First-principles data

compound	system	method	remark	log₁₀ of the forward rate constant k$_f$ (s⁻¹) at 200 °C	log₁₀ of the forward rate constant k$_f$ (s⁻¹) at 300 °C	log₁₀ of the forward rate constant k$_f$ (s⁻¹) at 400 °C	lg(k$_{rev}$/s⁻¹) at 300 °C, site-normalised, unit coverages
reaction Ru(cyclo[CCHCHCHCHCH])(chd)* → Ru(chd)* + cyclo[CCHCHCHCHCH]* on Ru(0001) precovered with 7.5 CO per nm²	1.59 nm² cell, chd: 1,3-cyclohexadiene	harmonic transition-state theory on r2SCAN+rVV10//rev-vdW-DF2	the same calculation in rev-vdW-DF2 missed its lab check on clean surfaces' barriers	6.9	7.9	8.6	8.2